RhAlLa₂O₆ [R-3, no. 148] by r2SCAN → r2SCAN electronic dielectric constant 5.39
KCuU2V2O12 [P21/c] by r2SCAN → r2SCAN electronic dielectric constant 3.88
ScV7O19 [P63mc] by r2SCAN → r2SCAN electronic dielectric constant 3.29
KSr4Al3(BO3)6 [R-3] by r2SCAN → r2SCAN electronic dielectric constant 2.92
reidite (ZrSiO₄) [I4₁/a, no. 88] by r2SCAN → r2SCAN electronic dielectric constant 4.23 [experimental value: ZrSiO4 (phase not stated): electronic permittivity 3.8 (refractive index squared)]
Mo₂W₈V₂O₃₅ [P1, no. 1] by r2SCAN → r2SCAN electronic dielectric constant 5.34
Zn₂BeSi₃As₆ [Fdd2, no. 43] by r2SCAN → r2SCAN electronic dielectric constant 10.54
SnCd₁₁Hg₆Se₆S₁₂ [P1, no. 1] by r2SCAN → r2SCAN electronic dielectric constant 6.98
perovskite CdCsF₃ by r2SCAN → r2SCAN electronic dielectric constant 2.53
NbAu₂CuSe₄ [P-42m, no. 111] by r2SCAN → r2SCAN electronic dielectric constant 7.81
GaCuGeTe₄ [I-4, no. 82] by r2SCAN → r2SCAN electronic dielectric constant 12.52
YBi3(AsO4)4 [P-4] by r2SCAN → r2SCAN electronic dielectric constant 4.64